At the ωB97X-D3(BJ) level, gaseous CH3Br shows a permanent dipole moment of 1.89 D.